monoclinic La6Ge2Se3S (C2, monoclinic)
functional: DFT-LDA
N(E) within ~0.4 eV of E_F: 0.399 states/eV per atom

tetragonal YScSb (P4/nmm, tetragonal)
functional: DFT-LDA
N(E) within ~0.4 eV of E_F: 0.891 states/eV per atom

orthorhombic V6Mo3MnCr2 (Cmmm, orthorhombic)
functional: DFT (PBEsol)
N(E) within ~0.4 eV of E_F: 0.763 states/eV per atom
shear modulus (VRH average): 83.93 GPa
Young's modulus (Voigt–Reuss–Hill average): 225.8 GPa
highest Γ-point phonon frequency of the simulation cell: 337.9 cm^-1
V2MoCr–V2MoMn mixing energy (P4/mmm endmembers as reference): -6.382 meV per atom
Poisson's ratio (Hill): 0.345

La4Pt4SbP3 (Imm2)
functional: r2SCAN meta-GGA
N(E) within ~0.4 eV of E_F: 0.381 states/eV per atom

Hf3Co6AlIn2 (Immm)
functional: HSEsol
N(E) within ~0.4 eV of E_F: 0.479 states/eV per atom
spin polarization near the Fermi level: -32.93 %
max. atomic spin moment m_s: 1.736 μ_B

trigonal Pt9CdIn2 (P-3m1, trigonal)
functional: DFT (PBEsol)
N(E) within ~0.4 eV of E_F: 0.737 states/eV per atom
shear modulus (VRH average): 71.44 GPa
Young's modulus (Voigt–Reuss–Hill average): 194.0 GPa
highest Γ-point phonon frequency of the simulation cell: 189.3 cm^-1
Pt3In–Pt3Cd mixing energy (Pm-3m endmembers as reference): 0.324 meV per atom
Poisson's ratio (Hill): 0.358

SrZnInCd2 (C2)
functional: DFT (PBEsol)
N(E) within ~0.4 eV of E_F: 0.465 states/eV per atom
highest Γ-point phonon frequency of the simulation cell: 191.7 cm^-1

MoWPt8 (P4/m)
functional: optB86b-vdW
N(E) within ~0.4 eV of E_F: 0.883 states/eV per atom
MoPt4–WPt4 mixing energy (I4/m endmembers as reference): -0.091 meV per atom

tetragonal In5GaS8 (I-4, tetragonal), +2% uniaxial strain parallel to [110]
functional: HSE06 hybrid DFT
N(E) within ~0.4 eV of E_F: 0.227 states/eV per atom
E_strained − E_unstrained: 2.011 meV per atom
applied uniaxial stress (σ > 0 for tension): 1.210 GPa

CdHg3O4 (Pm-3m)
functional: HSE06 hybrid DFT
N(E) within ~0.4 eV of E_F: 0.216 states/eV per atom
highest Γ-point phonon frequency of the simulation cell: 342.7 cm^-1

orthorhombic Hf4Zr2TiCrN4 (Imm2, orthorhombic)
functional: DFT (PBEsol)
N(E) within ~0.4 eV of E_F: 0.581 states/eV per atom
spin polarization near the Fermi level: 8.98 %
highest Γ-point phonon frequency of the simulation cell: 591.2 cm^-1
max. atomic spin moment m_s: 0.562 μ_B

WTe3Se8 (R-3m), at 4 GPa
functional: HSE06 hybrid DFT
N(E) within ~0.4 eV of E_F: 0.304 states/eV per atom

tetragonal HfZr4Cu (P4/mmm, tetragonal)
functional: WC
N(E) within ~0.4 eV of E_F: 1.167 states/eV per atom

rhombohedral Al2B5N6P (R3m, rhombohedral)
functional: revTPSS
N(E) within ~0.4 eV of E_F: 0.040 states/eV per atom

hexagonal TaNbTe2 (P-62m, hexagonal)
functional: HSE12
N(E) within ~0.4 eV of E_F: 0.507 states/eV per atom
highest Γ-point phonon frequency of the simulation cell: 247.9 cm^-1

orthorhombic SrAgCuSi2 (F222, orthorhombic)
functional: r2SCAN meta-GGA
N(E) within ~0.4 eV of E_F: 0.308 states/eV per atom
highest Γ-point phonon frequency of the simulation cell: 378.1 cm^-1

monoclinic PtTe5 (P2/m, monoclinic)
functional: HSE06 hybrid DFT
N(E) within ~0.4 eV of E_F: 0.179 states/eV per atom

trigonal Zr3Ge2Sn (P3m1, trigonal)
functional: r2SCAN meta-GGA
N(E) within ~0.4 eV of E_F: 0.626 states/eV per atom

monoclinic Pd3PtTe4 (C2/m, monoclinic)
functional: DFT-LDA
N(E) within ~0.4 eV of E_F: 0.518 states/eV per atom

monoclinic TiSn3Se8 (P2/m, monoclinic), +2.4% uniaxial strain parallel to [100]
functional: HSE06+D3(BJ)
N(E) within ~0.4 eV of E_F: 0.122 states/eV per atom
E_strained − E_unstrained: 4.249 meV per atom
applied uniaxial stress (σ > 0 for tension): 2.347 GPa

Ta3WN4 (P-6m2)
functional: DFT-LDA
N(E) within ~0.4 eV of E_F: 0.303 states/eV per atom

monoclinic Mg6Ga3Si2Ge (C2, monoclinic), -2.4% equibiaxial strain in (001), other strain components zero
functional: DFT-LDA
N(E) within ~0.4 eV of E_F: 0.206 states/eV per atom

tetragonal NbTi5C3N3 (P4mm, tetragonal)
functional: DFT-LDA
N(E) within ~0.4 eV of E_F: 0.325 states/eV per atom

monoclinic Ru6Zn4SiGe (C2/m, monoclinic)
functional: LDA (VWN)
N(E) within ~0.4 eV of E_F: 0.975 states/eV per atom